[r2SCAN molecular dynamics] bare AlN(10-10), recoil ejection of Al from the surface, kick along the outward normal to the Al atom, which has 3 Al-N bonds to the surface and lies 0.21 Å below the highest atom, 0.93 nm² cell at 0 K (remark: not checked against measurements): outward kinetic energy left to the Al once it has escaped (estimated after a recoil of 13.92 eV) = 0.24 eV, outward kinetic energy left to the Al once it has escaped (estimated after a recoil of 14.69 eV) = 1.02 eV, outward kinetic energy left to the Al once it has escaped (estimated after a recoil of 16.72 eV) = 2.99 eV